A neutral selenium antisite on the sulfur site (Se_S) (site 7 of 7) in Sn₃TaS₇Se in P3m1 (36-atom host supercell) was studied in rVV10, where its DOS near EF (about ±0.4 eV) equals 0.234 states/eV per atom.
Within HSEsol, a (001)-oriented Rh₈ZrSb₂ surface in Immm (6.1 Å thin film) is found to have a work function of 4.91 eV.
A neutral vacant phosphorus site (Va_P) (next to 1 Ga and 3 In) in GaIn₂P₃ in P2₁ (24-atom cell, chemical potentials of the pure elements) was studied in HSE06 (remark: doubtful: it includes the strain energy of another functional's geometry), where its E_f equals 2.93 eV.
a (111)-oriented Ga₃Mg surface in Pm3̄m (11.9 Å thin film) was studied in r2SCAN, where its theoretical VBM–CBM gap equals 0.00 eV.